DFT results

1. pristine RuAl(110), surface Ru atom (bonded to 6 Al and 4 Ru, and to Mo of the adsorbate; level with the adsorbate-free surface's top heavy atom) beside reacted MoOCl4 (split into Cl3MoO (on Al and Ru) and Cl (on Al and Ru)), adsorption density 1.00 nm⁻²: r2SCAN ΔSCF on r2SCAN+rVV10 geometries (remark: its lab check passed, but had no case like this; other products may be lower) Ru 3d5/2 chemical shift referenced to the substrate's own Ru 3d5/2 line 0.61 eV, Ru 3d5/2 XPS shift due to initial-state effects, measured from the substrate's own peak 0.53 eV, Ru 3d5/2 final-state shift vs. the substrate line 0.08 eV